Computed values

S substituting for Ni at the Σ5 (210)[001] symmetric tilt grain boundary in NiAl with the CsCl structure (one solute atom per 0.73 nm²) was studied in RPBE (remark: not checked against measurements), where its segregation energy at the most stable site, relative to a substitutional site in bulk NiAl (negative = favorable segregation) equals -1.23 eV. Ti substituting for Ni at the coincidence interface of NiAl(110) with O-terminated α-quartz SiO2(0001) (one solute atom per 1.74 nm², matched at 15:8 surface cells, rotated by 30°, SiO2 strained by 2.9% and 0.8%) was studied in RPBE (remark: not checked against measurements; an idealized interface, with no sites tried inside the SiO2; the partner has distorted), where its segregation energy at the most stable site, relative to a substitutional site in bulk NiAl (negative = favorable segregation) equals -2.67 eV.